Simulation summary

Within r²SCAN+rVV10, tetrakis(dimethylamido)hafnium adsorbed on a full inhibitor layer of butyltrihydroxysilane (bound by Si(nBu)(OH)3 → SiC4H11O3* + ½ H2; 5.1 per nm²) on clean Ru(0001) (simulation cell cross-section 1.57 nm²) (remark: not checked against measurements) is found to have a molecular adsorption energy, E(surface + molecule) − E(surface) − E(molecule) of -0.67 eV.
The reaction Mo(CO)6 → Mo(CO)5* + CO* at a full inhibitor layer of pyridine (bound by pyridine → C5H4N* + ½ H2; 4.5 per nm²), less one molecule per cell, on clean TiN(100) surface (cell footprint 1.78 nm², gas pressure set to 10 Pa) was studied in transition-state theory on r²SCAN+rVV10 (remark: not checked against measurements; its electronic state is in doubt; with estimated vibrations), where its activation energy for reaction out of the adsorbed state from the Arrhenius equation at 250 °C equals 1.01 eV, its log10 of the prefactor of the reaction from the adsorbed state in s⁻¹ at 250 °C equals 10.6, its log10[k(250 °C)/s⁻¹] for the adsorbed precursor state reacting equals 0.9 and its lg(r_f / s⁻¹) per site, reverse reaction excluded, T = 250 °C equals -7.5.
Within r²SCAN+rVV10, the reaction C6H6N* + H2O → aniline + OH* at a full inhibitor layer of aniline (bound by aniline + OH* → C6H6N* + H2O; 4.2 per nm²) on a-HfO₂ with a surface OH coverage of 6.7 per nm² (simulation cell cross-section 1.19 nm²) (remark: one patch of a glass that a learned potential made) is found to have a zero-point energy of the transition state less that of the separated reactants of 0.12 eV.
Within transition-state theory on rev-vdW-DF2//r²SCAN+rVV10, the reaction [C6H6N]* + Cu(hfac)2 → hfac* + [C6H6N]Cu(hfac) (Cu(hfac)2 = bis(hexafluoroacetylacetonato)copper) at a full inhibitor layer of aniline (bound by aniline → C6H6N* + ½ H2; 5.4 per nm²), less one molecule per cell, on clean Cu(111) (cell footprint 1.48 nm², gas pressure set to 10 Pa) (remark: not checked against measurements; a product has no bond to the surface, and might desorb; a surface atom is drawn up, over an unknown barrier; crowded by its periodic images; no saddle was found; the products lie above the transition state; with estimated vibrations) is found to have a log10 of the net turnover frequency in s⁻¹ at 150 °C, neglecting competing reactions of -21.2, a log10 of the net turnover frequency in s⁻¹ at 250 °C, neglecting competing reactions of -16.4 and a log10 of the net turnover frequency in s⁻¹ at 350 °C, neglecting competing reactions of -13.1.
Bis(cyclopentadienyl)ruthenium adsorbed on (101) surface of α-cristobalite SiO₂ with 4.9 single Si-OH groups per nm² (simulation cell cross-section 1.63 nm²) was studied in transition-state theory on rev-vdW-DF2//r²SCAN+rVV10 (remark: not checked against measurements), where its Arrhenius activation energy E_a,des for desorption of the intact molecule, T = 250 °C equals 0.57 eV, its log10 k_des (k_des in s⁻¹) for desorption of the intact molecule at 150 °C equals 9.7, its log10 k_des (k_des in s⁻¹) for desorption of the intact molecule at 250 °C equals 11.1, its log10 k_des (k_des in s⁻¹) for desorption of the intact molecule at 350 °C equals 11.9 and its log10 k_des (k_des in s⁻¹) for desorption of the intact molecule at 450 °C equals 12.5.
Within optB88-vdW//r²SCAN+rVV10, the reaction MoOF4 → MoF4* + O* at a full inhibitor layer of aniline (bound by aniline → C6H6N* + ½ H2; 2.7 per nm²), less one molecule per cell, on clean W(110) (simulation cell cross-section 1.48 nm²) (remark: not checked against measurements) is found to have an E(adsorbed products) − E(separated reactants) of -4.30 eV.